DFT results

[PBEsol] CdZn2SeTe2 [P3m1]: density = 5.695 g/cm3, nearest-neighbor distance averaged over all atoms = 2.599 Å, a-axis length = 4.283 Å, unit-cell edge length c = 10.59 Å, average of the 4 shortest interatomic distances from the Cd site = 2.714 Å
[PBEsol] AgF2H [R-3m], -1% biaxial strain in the (0001) plane: volume = 14 Å3/atom
[PBEsol] BaGe7P10 [P1]: hole effective mass m_h* harmonically averaged over directions = 0.540 m_e
[B1WC] SiC [P3m1], +2% uniaxial strain along [1-100]: calculated E_g^dir = 3.821 eV, median optical transition energy = 8.548 eV; vs lab value: unstrained SiC (cubic, F-43m): smallest direct gap 6.0 eV (300 K)
[SevenNet-l3i5 (machine-learned potential)] Fe3Pt2Co3 [P-4m2] (remark: without LO-TO splitting): highest Γ-point phonon frequency = 229 cm-1
[mTASK] Zn2OCl2 [Fddd]: calculated band gap = 4.3 eV
[r²SCAN] ScMnNi4 [F-43m]: formation energy per atom = -0.4 eV per atom
[PBEsol] AgGaTe2 [Ima2]: formation energy per atom = -0.2 eV per atom; vs lab value: AgGaTe2 (I-42d): formation enthalpy -140.2 kJ/mol
[r²SCAN] Be3MoN3 [Cmcm]: density = 3.875 g/cm3, nearest-neighbor distance averaged over all atoms = 1.730 Å, a-axis length = 7.864 Å, lattice parameter b = 11.68 Å, unit-cell edge length c = 3.079 Å, average of the 5 shortest interatomic distances from the Be site = 1.881 Å
[v2-sregTM] Ti2Ag [Cmmm]: net magnetization = 0.5 μ_B/atom
[r²SCAN] Cu2STe [R3m], at 1.5 GPa: relative volume change = -2.008 %
[PBEsol] In3Ga2P2As3 [Imm2], -3.6% biaxial strain parallel to (010): volume = 24 Å3/atom
[rVV10] C14H10N4S4 [P-1], under 1 GPa pressure: N(E) within ~0.4 eV of E_F = 0.149 states/eV per atom
[PET-OMat-S+D3(BJ) (machine-learned potential)] Ca3P2 [P63/mmc]: volume = 30 Å3/atom
[HSE06] K4NaLiB2P4 [Cm]: photon energy at which the absorption coefficient reaches 10 μm⁻¹ = 2.996 eV, power reflection coefficient at 589 nm = 17.64 %, index of refraction at 589 nm = 2.448, imaginary refractive index (589 nm) = 0.000, index of refraction at 193 nm = 1.776, imaginary refractive index (193 nm) = 1.169
[PBEsol] Cs2PtF5 [P4/mmm]: N(E) within ~0.2 eV of E_F = 0.061 states/eV per atom
[LDA] Hf6PtAl2 [P-62m]: N(E) within ~0.2 eV of E_F = 0.910 states/eV per atom
[WC] RbNa2Cu3P2 [R-3m]: calculated E_g^dir = 0.471 eV
[r²SCAN] CdSn5Te6 [C2/m], +1% biaxial strain in the (001) plane: a-axis length = 7.814 Å, lattice parameter b = 13.54 Å, unit-cell edge length c = 7.682 Å, density = 6.387 g/cm3, nearest-neighbor distance averaged over all atoms = 3.133 Å, shortest Sn–X distance (X in the first shell) = 3.165 Å
[r²SCAN] Ca2TiSnO6 [Fm-3m], constrained to the Pb2TiSnO6 lattice (remark: doubtful): hole effective mass m_h* harmonically averaged over directions = 1.165 m_e
[PBEsol] ScWN3 [Pmc2_1]: imaginary refractive index (193 nm) = 2.142
[HSE06] HfO2 [Pmn2_1], +3.38% shear, axes [100] and [010]: calculated band gap = 5.5 eV; vs lab value: HfO2 (phase not stated): band gap 6.0 eV (gate dielectric)
[HSE06] Sr2Bi2O2Se3 [C2/m], +1.5% biaxial strain in the (001) plane: calculated E_g^dir = 1.754 eV, energy relative to the unstrained structure = 3.320 meV per atom, average in-plane stress (tensile positive) = 1.257 GPa
[r²SCAN] Sr4AuCd3 [Pmm2]: calculated band gap = 0.0 eV
[HSE06] NaCl-type HgO, under 16 GPa pressure: calculated band gap = 0.0 eV; vs lab value: HgO (montroydite, Pnma) at ambient pressure: band gap 1.9 eV
[HSE06] Hf2TaNiSi4 [Pmm2]: N(E) within ~0.2 eV of E_F = 0.364 states/eV per atom
[rev-vdW-DF2] W2TaS2Se2Te2 [P3m1]: formation energy per atom = -0.5 eV per atom
[SG4] HfMo3W2N6 [P3m1]: N(E) within ~0.4 eV of E_F = 0.397 states/eV per atom
[DD-r2SCANH] C6H7FO3 [P1], under 1 GPa pressure: calculated band gap = 9.3 eV
[PBEsol+SOC] Ca2NdRuO6 [Fm-3m] (remark: doubtful): N(E) within ~0.2 eV of E_F = 0.752 states/eV per atom, largest on-site spin moment = 2.060 Bohr magnetons, maximum absolute m_orb over all atomic sites = 1.459 Bohr magnetons
[HSE06] BaAgN [C2/c], +2.4% uniaxial strain along [010], other dimensions held: calculated band gap = 1.3 eV
[r²SCAN] LuCuO3 [Pbcm]: calculated band gap = 1.0 eV